DFT results

Compound & Symmetry & System & Functional & Remark & Result \\
\hline
AgCuIn$_{2}$Te$_{4}$ & I-42m, tetragonal & T = 300 K & r2SCAN+rVV10 & - & lattice thermal conductivity within one 100 nm grain (a) 1.7 W/(m K); lattice thermal conductivity within one 100 nm grain (b) 1.7 W/(m K); lattice thermal conductivity within one 100 nm grain (c) 1.3 W/(m K) \\
CaAg$_{2}$V$_{4}$O$_{12}$ & P4/nbm, tetragonal & T = 300 K & r²SCAN & - & lattice thermal conductivity 1.7 W/(m K); isotopically pure lattice thermal conductivity 1.7 W/(m K); lattice thermal conductivity in 100 nm grains 1.5 W/(m K); lattice thermal diffusivity 0.76 mm²/s; isochoric heat capacity 2.23 MJ/(m³ K); heat capacity weighted anharmonic linewidth percent of frequency 3.4 \\
Na$_{4}$HgAs$_{2}$ & R-3m, rhombohedral & T = 300 K & r2SCAN+rVV10 & - & frequency below which heat is carried in 100 nm grains (50%) 38 cm-1; frequency below which heat is carried in 100 nm grains (90%) 114 cm-1 \\
Na$_{3}$SbO$_{4}$ & P2/c, monoclinic & - & HSE06 & - & electronic permittivity 2.91; refractive index 1.71; birefringence 0.122; reflectance below the gap 0.068; electronic polarisability 9.02 Å³ per formula unit \\
HfGeTe4 & Cmc21 & - & r2SCAN+rVV10 & - & highest phonon frequency 230 cm-1; highest longitudinal phonon frequency at gamma 230 cm-1; mean phonon frequency 117 cm-1; Debye temperature of the mean phonon frequency 225 K; widest phonon gap 23 cm-1; zero point energy 21.9 meV/atom \\
Ag$_{2}$SnTeSe$_{2}$ & Cmc2$_{1}$, orthorhombic & electrons as charge carriers & r2SCAN with spin–orbit coupling & The undoped crystal's own electrons and holes change the coefficient by 10 μV/K or more up to 10¹⁸ per cm³ at 600 K and up to 10¹⁹ at 900 K, and the second set's often at heavier doping and lower temperature too. Those values hang on the gap, and on giving electrons and holes the same relaxation time. r2SCAN usually makes a gap too narrow. HSE06 gives these bands a gap of 0.63 eV & Seebeck coefficient at 600 K (doping 1e+18 per cm³) -157 μV/K; Seebeck coefficient at 600 K (doping 1e+19 per cm³) -102 μV/K; Seebeck coefficient at 600 K (doping 1e+20 per cm³) -56 μV/K \\
ferroselite (FeSe$_{2}$) & - & - & r²SCAN & - & vibrational free energy (50 K) 41 meV/atom; vibrational free energy (100 K) 39 meV/atom; vibrational free energy (200 K) 27 meV/atom; vibrational free energy (298 K) 5 meV/atom; vibrational free energy (600 K) -105 meV/atom; vibrational free energy (1000 K) -310 meV/atom \\
Na$_{3}$SnSi$_{3}$O$_{9}$F & C2/m, monoclinic & T = 600 K & r²SCAN & - & lattice thermal conductivity 1.7 W/(m K); isotopically pure lattice thermal conductivity 1.7 W/(m K); lattice thermal conductivity in 100 nm grains 1.6 W/(m K); lattice thermal diffusivity 0.62 mm²/s; isochoric heat capacity 2.79 MJ/(m³ K); heat capacity weighted anharmonic linewidth percent of frequency 6.5 \\
Ag$_{3}$CuIn$_{4}$Te$_{8}$ & P-4, tetragonal & electrons as charge carriers & r2SCAN with spin–orbit coupling & The undoped crystal's own electrons and holes change the coefficient by 10 μV/K or more up to 10¹⁸ per cm³ at 600 K and up to 10¹⁸ at 900 K, and the second set's often at heavier doping and lower temperature too. Those values hang on the gap, and on giving electrons and holes the same relaxation time. r2SCAN usually makes a gap too narrow. HSE06 gives these bands a gap of 0.77 eV & highest power factor over relaxation time (with a coefficient of at least 100 microvolt per K, 600 K) 2.3 ×10¹⁰ W/(m K² s) \\
YMgScS$_{4}$ & Imma, orthorhombic & T = 600 K & r²SCAN & - & frequency below which heat is carried in 100 nm grains (50%) 62 cm-1; frequency below which heat is carried in 100 nm grains (90%) 208 cm-1 \\
YbI2 & P-3m1 & electrons & r2SCAN with spin–orbit coupling & The undoped crystal's own electrons and holes change the coefficient by 10 μV/K or more up to 10¹⁸ per cm³ at 300 K, up to 10²⁰ at 600 K and up to 10²⁰ at 900 K, and the second set's often at heavier doping and lower temperature too. Those values hang on the gap, and on giving electrons and holes the same relaxation time. r2SCAN usually makes a gap too narrow. HSE06 gives these bands a gap of 2.43 eV & Seebeck coefficient at 600 K (doping 1e+18 per cm³) -327 μV/K; Seebeck coefficient at 600 K (doping 1e+19 per cm³) -320 μV/K; Seebeck coefficient at 600 K (doping 1e+20 per cm³) -255 μV/K; Seebeck coefficient at 600 K (doping 1e+21 per cm³) -104 μV/K \\
Ba$_{2}$MgSe$_{3}$ & Pnma, orthorhombic & - & r2SCAN+rVV10 & - & rms displacement along one axis at 0 K (Ba) 0.040 Å; rms displacement along one axis at 0 K (Mg) 0.058 Å; rms displacement along one axis at 0 K (Se) 0.045 Å \\
CuNiV$_{4}$O$_{12}$ & C2, monoclinic & - & r2SCAN+U and HSE06 & signs depend on the cell's orientation & piezoelectric strain coefficient (d14) -1.2 pC/N; piezoelectric strain coefficient (d16) -0.2 pC/N; piezoelectric strain coefficient (d21) -0.8 pC/N; piezoelectric strain coefficient (d22) 1.1 pC/N; piezoelectric strain coefficient (d23) 0.4 pC/N; piezoelectric strain coefficient (d25) -0.6 pC/N \\
GaTiF$_{6}$ & P-1, triclinic & - & r2SCAN+U & - & vibrational free energy (50 K) 56 meV/atom; vibrational free energy (100 K) 54 meV/atom; vibrational free energy (200 K) 43 meV/atom; vibrational free energy (298 K) 24 meV/atom; vibrational free energy (600 K) -72 meV/atom; vibrational free energy (1000 K) -256 meV/atom \\
CsCa(CO$_{3}$)F & P-62m, hexagonal & - & r²SCAN & signs depend on the cell's orientation & piezoelectric strain coefficient (d11) 0.1 pC/N \\
GaAlVF$_{6}$ & P312, trigonal & - & r2SCAN+U & - & mean phonon frequency (Ga) 67 cm-1; mean phonon frequency (Al) 450 cm-1; mean phonon frequency (V) 255 cm-1; mean phonon frequency (F) 310 cm-1 \\